Calculated properties

gaseous c-C4F8O, name: octafluorotetrahydrofuran by binary-encounter-Bethe (BEB) theory on G0W0 levels//ωB97X-D3(BJ) (remark: not checked against measurements) => electron energy at the ionization cross section maximum 118 eV
gaseous AlF3(thf), name: trifluoro(tetrahydrofuran)aluminium by binary-encounter-Bethe (BEB) theory on G0W0 levels//ωB97X-D3(BJ) (remark: not checked against measurements) => electron energy at the ionization cross section maximum 93 eV
gaseous SnI4, name: tin tetraiodide by binary-encounter-Bethe (BEB) theory on G0W0 levels//ωB97X-D3(BJ) (remark: not checked against measurements) => electron energy at the ionization cross section maximum 52 eV
gaseous SeO3, name: selenium trioxide by binary-encounter-Bethe (BEB) theory on G0W0 levels//ωB97X-D3(BJ) (remark: not checked against measurements) => electron energy at the ionization cross section maximum 94 eV